Calculated properties

We ran GGA-PBEsol on hexagonal ZnTe [P6<sub>3</sub>mc] and found that its lowest optical phonon at the zone centre (negative if imaginary) is 44.40 cm⁻¹.
When ordered Si<sub>0.625</sub>Ge<sub>0.375</sub> [P-43m] (-2.25% uniaxial strain along [110]) is calculated with GGA-PBEsol, the lowest optical phonon at the zone centre (negative if imaginary) is 89.14 cm⁻¹.
We ran DFT-LDA on MgScSe<sub>2</sub>I [I-4m2] (at 3 GPa) and found that its lowest optical phonon at the zone centre (negative if imaginary) is -28.79 cm⁻¹.
We ran PET-OMAD-S (machine-learned potential) on Ta<sub>2</sub>MoZn [Fm-3m] and found that its lowest optical phonon at the zone centre (negative if imaginary) is 103.8 cm⁻¹.
When a 2D sheet of WS<sub>2</sub> (-0.5% uniaxial strain along a shortest lattice vector) is calculated with r²SCAN, the lowest optical phonon at the zone centre (negative if imaginary) is 293.8 cm⁻¹.
When Sb3Al4P4As3 [R3m] is calculated with MACE-MPA-0 (machine-learned potential), the lowest optical phonon at the zone centre (negative if imaginary) is 14.53 cm⁻¹.
When CSi2N4 [P21/m] (+1% uniaxial strain along [010]) is calculated with GGA-PBEsol, the lowest optical phonon at the zone centre (negative if imaginary) is -176.6 cm⁻¹.
We ran GGA-PBE on a 2D sheet of Sb<sub>2</sub>Te<sub>3</sub> and found that its lowest optical phonon at the zone centre (negative if imaginary) is 45.07 cm⁻¹.